Calculated properties

At the DFT-r2SCAN level, S migration by the interstitial mechanism in Ti5Si3 (P63/mcm) (at the highest saddle for diffusion along [001], S next to 3 Ti) shows a Bader charge on S of -1.33 e and a S Bader volume of 20.0 Å^3.
At the DFT-r2SCAN level, a selenium–titanium defect pair (Se_{S}–Ti_{Mo}) in 2H-molybdenum disulfide (2H polytype, at the measured lattice, charge -2) shows an average partial charge from Bader analysis of 3 sulfur atoms 2.5 Å away from the defect center of -0.74 e, an average partial charge from Bader analysis of 2 molybdenum atoms 2.6 Å away from the defect center of 1.17 e, a mean net Bader charge of 2 sulfur atoms located 3.4 Å from the center of the defect (algebraically lower of 2 site types there) of -0.74 e, a mean Bader charge on the 2 S atoms in the higher-valued of 2 groups at 3.4 Å from the defect centre of -0.66 e, an average partial charge from Bader analysis of 2 molybdenum atoms 3.4 Å away from the defect center of 1.22 e and an average partial charge from Bader analysis of 2 sulfur atoms 4.1 Å away from the defect center of -0.65 e.
At the DFT-r2SCAN level, a lithium–sulfur defect pair (Li_{Al}–S_{N}) in w-aluminum nitride (charge -1, atom: S with 1 Li at 2.18 Å and 3 Al at 2.18 to 2.21 Å, part of the defect) shows a net Bader charge on S in the ground state of -1.63 e.
At the DFT-r2SCAN level, S_{i} migration in titanium trialuminide (I4/mmm) (at the highest saddle for diffusion in three dimensions, S next to 4 Al and 1 Ti, host Al displaced off the lattice sites) shows a Bader charge on S of -2.09 e and a S Bader volume of 21.1 Å^3.
At the DFT-r2SCAN level, S trapped at a vacancy of Pt in PtAl2 (Fm-3m) (S next to 8 Al) shows a Bader charge on S of -1.92 e and a S Bader volume of 28.0 Å^3.
According to r²SCAN on r²SCAN+rVV10 geometries, an S atom (in F2S, which has no bond to the surface; bonded to 2 F) of reacted SF4 (split into F2S (with no bond to the surface) and 2 × F (on Si)) on Si(100)-(2×1) with the dangling bond of every dimer atom saturated by one Cl (coverage 0.85 per nm²) (remark: other products may be lower; less sure, as electrons probably drifted into a level that the hole pulls down) has a final-state partial charge on S from Bader analysis, including the charge of the core hole of 1.34 e and an increase in the adsorbate's Bader electron population with the core hole (an overestimate of the charge transfer) of 0.33.
At the DFT-r2SCAN level, S trapped at a vacancy of C in Mo2C (Pbcn) (S next to 6 Mo) shows a Bader charge on S of -1.25 e and a S Bader volume of 13.8 Å^3.
At the DFT-r2SCAN level, S migration by the interstitial mechanism in Ru2Al3 (I4/mmm) (at the highest saddle for diffusion in three dimensions, S next to 2 Al and 3 Ru) shows a Bader charge on S of -1.34 e and a S Bader volume of 15.3 Å^3.
At the DFT-r2SCAN level, an arsenic–sulfur defect pair (As_{Ge}–S_{Ge}) in alpha-germanium (at the measured lattice, charge +1, atom: S with 3 Ge at 2.37 to 2.38 Å, part of the defect) shows a net Bader charge on S in the ground state of -0.81 e.
According to DFT-r2SCAN, a vacancy of S next to a vacancy of S in zinc-blende ZnS (F-43m) (charge +2, atom: S with 4 Zn at 2.26 to 2.42 Å, 3.8 Å from the defect) has a net Bader charge on S in the ground state of -0.93 e and a Bader charge difference Δq of S (defective minus pristine crystal) of 0.01 e.